Mg4Sn3 (Immm) | r2SCAN | density of states within about 0.4 eV of the Fermi energy 0.373 states/eV per atom
MoS2Se2Ta (P2/m) | r2SCAN+D3(BJ) | density of states within about 0.4 eV of the Fermi energy 0.472 states/eV per atom
Ag4Sn (I4/m) | PET-OMat-S (machine-learned potential) | elastic stiffness constant C44 29.86 GPa | Poisson's ratio (Hill) 0.409 | isotropic aggregate VP 3.203 km/s | isotropic aggregate VS 1.258 km/s | Debye temperature from elastic constants 158.8 K
InSiTe3 (P-31m), Re substitutional on Si, Re doping level: 25% | HSE06 | calculated largest Eg near the Fermi energy 0.234 eV | calculated HOMO-LUMO gap 0.000 eV